DFT results

monoclinic HfO2 in P21/c, Ba on Hf's site next to C on O's site, charge +2, at a 3-fold site of O, C1 symmetry, local vibrational mode: the highest of 3, mainly a stretch of O-C; PBEsol at r2SCAN's lattice (remark: its lab check passed, but had no case like this; the structure may be metastable in r2SCAN); harmonic wavenumber: 1314 cm-1